According to r²SCAN, AlGa<sub>2</sub>In<sub>3</sub>P<sub>6</sub> [Cm] (-1% [100] uniaxial strain) has a cell parameter a of 13.23 Å, a b-axis length of 4.021 Å, a unit cell dimension c of 11.38 Å, a crystallographic density D<sub>x</sub> of 4.223 g/cc, a ⟨d<sub>NN</sub>⟩ of 2.402 Å and a distance from gallium to the closest atom in its first coordination shell of 2.343 Å. According to GGA-PBEsol, N<sub>3</sub>NbTi<sub>2</sub> [I4/mmm] (+1.2% isotropic strain within the (001) plane) has a cell parameter a of 3.060 Å, a unit cell dimension c of 12.72 Å, a crystallographic density D<sub>x</sub> of 6.430 g/cc, a ⟨d<sub>NN</sub>⟩ of 2.090 Å, a distance from niobium to the closest atom in its first coordination shell of 2.158 Å and a longest Nb–X distance (X = first-shell neighbor) of 2.164 Å. According to GGA-PBE, As<sub>2</sub>GaIn<sub>3</sub>Sb<sub>2</sub> [P-4m2] (+1.5% isotropic strain within the (001) plane) has a cell parameter a of 4.531 Å, a unit cell dimension c of 12.41 Å, a crystallographic density D<sub>x</sub> of 5.264 g/cc, a ⟨d<sub>NN</sub>⟩ of 2.714 Å, a distance from arsenic to the closest atom in its first coordination shell of 2.711 Å and a longest As–X distance (X = first-shell neighbor) of 2.713 Å. At the DFT-LDA level, SnSiGe2 [P3m1] (-3% uniaxial strain along [11-20]) shows a cell parameter a of 4.080 Å, a unit cell dimension c of 6.768 Å, a crystallographic density D<sub>x</sub> of 5.073 g/cc, a ⟨d<sub>NN</sub>⟩ of 2.441 Å, a distance from silicon to the closest atom in its first coordination shell of 2.394 Å and a longest Si–X distance (X = first-shell neighbor) of 2.528 Å. According to GGA-PBE, Al<sub>3</sub>N<sub>4</sub>Sc [Pm-3m] (P = 12 GPa) has a cell parameter a of 4.149 Å, a crystallographic density D<sub>x</sub> of 4.228 g/cc, a ⟨d<sub>NN</sub>⟩ of 2.075 Å, a distance from scandium to the closest atom in its first coordination shell of 2.075 Å, a longest Sc–X distance (X = first-shell neighbor) of 2.075 Å and a ΔV/V of -4.653 %. According to GGA-PBE, AlAuI<sub>6</sub>K<sub>2</sub> [P4/mmm] (P = 4 GPa) has a cell parameter a of 5.537 Å, a unit cell dimension c of 11.24 Å, a crystallographic density D<sub>x</sub> of 5.127 g/cc, a ⟨d<sub>NN</sub>⟩ of 2.949 Å, a distance from aluminum to the closest atom in its first coordination shell of 2.657 Å and a longest Al–X distance (X = first-shell neighbor) of 2.768 Å. When C2MgNa2O6 (R-3) is measured, a = 4.96, c = 16.53 Å and the density is 2.737 g/cm³ (eitelite). According to GGA-PBEsol, eitelite C<sub>2</sub>MgNa<sub>2</sub>O<sub>6</sub> has a cell parameter a of 4.949 Å, a unit cell dimension c of 16.25 Å, a crystallographic density D<sub>x</sub> of 2.749 g/cc and a ⟨d<sub>NN</sub>⟩ of 1.553 Å. At the GGA-PBEsol level, Fe<sub>2</sub>LiNaP<sub>2</sub> [P4mm] shows a cell parameter a of 3.702 Å, a unit cell dimension c of 6.449 Å, a crystallographic density D<sub>x</sub> of 3.825 g/cc, a ⟨d<sub>NN</sub>⟩ of 2.388 Å, a distance from sodium to the closest atom in its first coordination shell of 2.875 Å and a longest Na–X distance (X = first-shell neighbor) of 3.702 Å. In experiments on unstrained LiOH (P4/nmm), the density is 1.46 g/cm³ (293 K). According to GGA-PBEsol, LiOH [R3m] (-3% uniaxial strain along [0001]) has a cell parameter a of 3.420 Å, a unit cell dimension c of 6.531 Å, a crystallographic density D<sub>x</sub> of 1.804 g/cc, a ⟨d<sub>NN</sub>⟩ of 1.291 Å and a strain averaged over the two transverse directions of 0.456 %. When PtIn2 (Fm-3m) is measured, a = 6.366 Å (cubic) and the density is 10.94 g/cm³ (damiaoite, given as specific gravity). At the GGA-PBE level, PtIn2 [Fm-3m] shows a cell parameter a of 6.477 Å, a crystallographic density D<sub>x</sub> of 10.38 g/cc and a ⟨d<sub>NN</sub>⟩ of 2.805 Å. According to GGA-PBE, Ni3Fe [Pmmn] (+2% biaxial strain in the (001) plane) has a cell parameter a of 4.139 Å, a b-axis length of 5.126 Å, a unit cell dimension c of 4.282 Å, a crystallographic density D<sub>x</sub> of 8.476 g/cc, a ⟨d<sub>NN</sub>⟩ of 2.488 Å and a distance from nickel to the closest atom in its first coordination shell of 2.488 Å. According to PBE+D3(BJ), WMoS3Se [P3m1] (+0.8% biaxial strain in the (0001) plane) has a cell parameter a of 3.208 Å, a unit cell dimension c of 12.22 Å, a crystallographic density D<sub>x</sub> of 6.938 g/cc, a ⟨d<sub>NN</sub>⟩ of 2.431 Å, a distance from selenium to the closest atom in its first coordination shell of 2.531 Å and a longest Se–X distance (X = first-shell neighbor) of 2.531 Å. At the GGA-PBEsol level, Ta3SbO10 [Pm] shows a cell parameter a of 5.292 Å, a b-axis length of 3.536 Å, a unit cell dimension c of 12.41 Å, a crystallographic density D<sub>x</sub> of 5.894 g/cc, a ⟨d<sub>NN</sub>⟩ of 1.880 Å and a β angle of the conventional unit cell of 90.23 deg. At the GGA-PBE level, AsPTa<sub>2</sub> [Imm2] shows a cell parameter a of 3.380 Å, a b-axis length of 3.421 Å, a unit cell dimension c of 11.60 Å, a crystallographic density D<sub>x</sub> of 11.58 g/cc, a ⟨d<sub>NN</sub>⟩ of 2.561 Å and a distance from arsenic to the closest atom in its first coordination shell of 2.613 Å. According to GGA-PBE, Li<sub>8</sub>O<sub>6</sub>V [R-3] (-2% isotropic strain within the (0001) plane) has a cell parameter a of 5.260 Å, a unit cell dimension c of 15.17 Å, a crystallographic density D<sub>x</sub> of 2.774 g/cc, a ⟨d<sub>NN</sub>⟩ of 1.902 Å, a distance from lithium to the closest atom in its first coordination shell of 1.861 Å and a longest Li–X distance (X = first-shell neighbor) of 2.481 Å. At the GGA-PBEsol level, Zr4Co2In5 [P2/m] shows a cell parameter a of 7.434 Å, a b-axis length of 3.254 Å, a unit cell dimension c of 8.955 Å, a crystallographic density D<sub>x</sub> of 8.131 g/cc, a ⟨d<sub>NN</sub>⟩ of 2.685 Å and a β angle of the conventional unit cell of 94.89 deg.